Formula & Space group & System & Functional & Remark & Result \\
\hline
Ru & P6_3/mmc, No. 194 & decohesion between adjacent (11-20) planes, cut across the 1.35 Å interlayer gap & PBEsol on rescaled r2SCAN geometries & not checked against measurements; may be of another magnetic state & relaxed cleavage energy (sum over both faces, 1×1 cell) 7.77 J/m2; ideal work of separation W_sep to create two unrelaxed surfaces 7.94 J/m2; peak cohesive stress in unrelaxed cleavage, approximated by the stress at r2SCAN's peak-stress opening 47.7 GPa \\
low-density a-InGaZnO4 (ρ = 4.75 g/cm³) & - & In atom (with a share of the trapped electrons; neighbours O at 2.11, 2.16, 2.37 and 2.44 Å; nearest metal Zn at 2.63 Å; 4.04 Å from the defect) at an O vacancy holding one H (charge -1; as H on metal; the missing O was bonded to 1 In and 3 Zn; nearest metals Zn at 1.7 Å, In at 2.0 Å, Zn at 2.3 Å, Zn at 3.1 Å and Zn at 3.2 Å) & DFT (r2SCAN) & not checked against measurements; a learned potential made the glass; it may ionize in a larger cell; metals trap two of the electrons, and in HSE06 such forms are almost never as stable as charge +1; without the cell's charged background, about 0.2 eV higher per unit of positive charge; with the core hole its sign may differ & initial-state In 1s core-level shift (CLS) from the mean In binding energy in the defect-free film -0.28 eV; initial-state In 1s core-level binding energy shift relative to the same atom in the defect-free structure -0.54 eV \\
amorphous SiO2 with 4.1×10¹⁴ OH/cm² & - & reaction O-[C3H9Si]* + SiH2(NEt2)2 → O-SiH2(NEt2)* + [C3H9Si]NEt2 (SiH2(NEt2)2 = bis(diethylamino)silane) at a full inhibitor layer of (dimethylamino)trimethylsilane (bound by SiMe3(NMe2) + H* → SiC3H9* + C2H7N; 2.8 per nm²), less one molecule per cell,, lateral cell area: 1.45 nm² & optB88-vdW//r2SCAN+rVV10 & not checked against measurements; from a constrained structure, not a true saddle; one patch of a glass that a learned potential made; the slab has a lower form & ΔETS (vs. separated reactants) 1.22 eV; energy barrier with respect to the adsorbed state 2.23 eV \\
gas-phase reaction Al(CH3)3 + Si(OH)3(Si(OH)3) → Al(Si(OH)3)(CH3)2 + Si(OH)3(CH3) & - & second reactant: a molecular model of an oxygen vacancy, which is an Si-Si bond; surface modeled: silica & ωB97M-V//ωB97X-D3(BJ) & not checked against measurements; another of the model's groups binds in the highest saddle, which may lie too low & ΔHTS (298 K, singlet, step 1 of 2, vs. separated reactants) 21.4 kJ mol⁻¹ \\
clean Si(001)-(2×1) & - & reaction Si3H8(g) → SiH(SiH3)2* + H* (dissociative adsorption) at neighbouring atoms of two dimers in one row (bare Si and bare Si), 2.36 nm² slab cell & r2SCAN+rVV10 & this method missed its lab check on barriers; a barrierless path may exist; a state with two lone dangling bonds may have a lower, spin-polarized form & activation energy with respect to the adsorbed reactant 0.42 eV; relative energy of the transition state (zero = separated reactants) -0.33 eV; energy barrier of the reverse step 2.26 eV; overall energy barrier (largest rise from any state to a later one) 0.42 eV \\
fluorinated monoclinic HfO2(-111) surface at a F coverage of 18.3 nm⁻² & - & etch step *HfF4 + HCl(g) → *HfF4-Cl + H (on 1 O) (HCl splitting its H-Cl bond), Hf site with initial d(Hf–O) = 1.96, 1.98, 2.22 Å and d(Hf–F) = 2.01, 2.05, 2.14, 2.34 Å, 1.31 nm² supercell & HSE06-D3(BJ)//r2SCAN+rVV10 & not checked against measurements; the surface is metastable, as it has a lower form & E_ads before reaction (negative = bound) -0.42 eV; energy of the product relative to the separated reactants 0.66 eV \\